Computed values

Compound; Case; Functional; Remark; ΔE_B(O 1s, initial state) with respect to the pristine-film O average [eV]; ΔE_B(O 1s, initial state) with respect to the same site in the defect-free cell [eV]
amorphous oxide of Ga and Zn in the atomic ratio 2:1; "O atom (neighbours Ga at 1.84 Å (which has 4 O), Ga at 1.84 Å (4 O), Ga at 1.87 Å (4 O); 3.92 Å from the defect) at an O vacancy holding one H (charge +1; as H on metal; the missing O was bonded to 2 Ga and 1 Zn; nearest metals Ga at 1.8 Å, Zn at 2.1 Å, Ga at 2.7 Å, Ga at 3.6 Å and Ga at 3.6 Å)"; r2SCAN; "not checked against measurements; a learned potential made the glass; without the cell's charged background, about 0.2 eV higher per unit of positive charge; with the core hole its sign may differ"; 0.55; 1.32
amorphous oxide of Ga and Zn in the atomic ratio 5:1; "O atom (neighbours Ga at 1.89 Å (which has 5 O), Ga at 2.00 Å (5 O), Zn at 2.06 Å (5 O), Ga at 2.07 Å (5 O); 3.49 Å from the defect) at interstitial H (charge -1; as H on metal; nearest metals Ga at 1.6 Å, Ga at 2.7 Å, Ga at 3.2 Å, Ga at 3.2 Å and Zn at 3.4 Å)"; r2SCAN; "not checked against measurements; a learned potential made the glass; usually not the lowest form at this charge; includes a lasting rearrangement of the glass; without the cell's charged background, about 0.2 eV higher per unit of positive charge; with the core hole its sign may differ"; -0.67; -0.47
amorphous multicomponent oxide with In, Ga and Zn cations in a mole ratio of 4:1:1; "O atom (neighbours Ga at 1.83 Å (which has 4 O), In at 2.05 Å (5 O), In at 2.14 Å (5 O); 2.46 Å from the defect) at an O vacancy holding one H (charge +1; as H on metal; the missing O was bonded to 2 In and 1 Ga; nearest metals Ga at 1.7 Å, In at 2.4 Å, In at 2.6 Å, In at 3.3 Å and In at 3.6 Å)"; r2SCAN; "not checked against measurements; a learned potential made the glass; without the cell's charged background, about 0.2 eV higher per unit of positive charge; with the core hole its sign may differ"; 0.43; 0.51
amorphous oxide of In and Ga in the atomic ratio 1:5; "O atom (bonded to 3 Ga; 2.86 Å from the defect) at interstitial H (charge -1; as H on metal; nearest metals Ga at 1.5 Å, Ga at 2.7 Å, Ga at 2.8 Å, Ga at 2.9 Å and Ga at 3.1 Å)"; r2SCAN; "not checked against measurements; a learned potential made the glass; usually not the lowest form at this charge; without the cell's charged background, about 0.2 eV higher per unit of positive charge; with the core hole its sign may differ"; 0.06; 0.01
amorphous oxide of In and Ga in the atomic ratio 1:2; "O atom (bonded to 3 Ga; 2.57 Å from the defect) at interstitial H (charge -1; as a hydroxyl; nearest metals Ga at 2.5 Å, Ga at 2.6 Å, In at 2.6 Å, Ga at 2.8 Å and In at 2.8 Å)"; r2SCAN; "not checked against measurements; a learned potential made the glass; metals trap two of the electrons, and in HSE06 such forms are almost never as stable as charge +1; includes a lasting rearrangement of the glass; without the cell's charged background, about 0.2 eV higher per unit of positive charge; with the core hole its sign may differ"; 0.38; 0.14
Ga₂O₃ with an amorphous structure; "O atom (bonded to 3 Ga; 3.69 Å from the defect) at an O vacancy (charge +2; the missing O was bonded to 2 Ga; nearest metals Ga at 2.5 Å, Ga at 2.9 Å, Ga at 3.2 Å, Ga at 3.4 Å and Ga at 3.6 Å)"; r2SCAN; "not checked against measurements; a learned potential made the glass; includes a lasting rearrangement of the glass; without the cell's charged background, about 0.2 eV higher per unit of positive charge; with the core hole its sign may differ"; 0.46; 0.17
amorphous In-Zn oxide (In:Zn = 1:2); "O atom (bonded to 3 In; 3.70 Å from the defect) at an O vacancy (charge 0; the missing O was bonded to 2 In and 2 Zn; nearest metals In at 1.8 Å, Zn at 1.8 Å, Zn at 2.5 Å, In at 2.7 Å and Zn at 3.1 Å)"; r2SCAN; "not checked against measurements; a learned potential made the glass; with the core hole its sign may differ"; -0.49; -0.01
amorphous multicomponent oxide with In, Ga and Zn cations in a mole ratio of 1:3:6; "O atom (bonded to 1 In and 2 Ga; to 1 In, 1 Ga and 1 Zn without the defect; 1.63 Å from the defect) at an O vacancy (charge +2; the missing O was bonded to 2 Ga and 1 Zn; nearest metals Ga at 1.8 Å, Zn at 1.9 Å, Ga at 2.7 Å, In at 3.1 Å and Zn at 3.1 Å)"; r2SCAN; "not checked against measurements; a learned potential made the glass; without the cell's charged background, about 0.2 eV higher per unit of positive charge; with the core hole its sign may differ"; -0.12; 0.21